Calculated properties

amorphous InGaZnO4, In atom (bonded to 6 O; 3.37 Å from the defect) at an O vacancy (charge +2; the missing O was bonded to 1 In, 1 Ga and 1 Zn; nearest metals In at 2.1 Å, Ga at 2.3 Å, Zn at 2.4 Å, In at 3.0 Å and In at 3.4 Å) / r2SCAN (remark: such values missed their lab check, which had only other elements; a learned potential made the glass) / quadrupole coupling constant C_Q of ¹¹⁵In: -207 MHz / quadrupolar asymmetry parameter η_Q: 0.65
amorphous TiO2 with 4.1 OH per nm², reaction OH* + aniline → NHPh* + H2O, 1.46 nm² cell, gas at 10 Pa / transition-state theory on r²SCAN+rVV10 (remark: this method missed its lab check on sticking probabilities; one patch of a glass that a learned potential made) / log10 of the net rate per site in s⁻¹ at 150 °C, ignoring competing reactions: 0.7 / log10 of the net rate per site in s⁻¹ at 250 °C, ignoring competing reactions: 0.9 / log10 of the net rate per site in s⁻¹ at 350 °C, ignoring competing reactions: 0.6 / log10 of the net rate per site in s⁻¹ at 450 °C, ignoring competing reactions: 0.4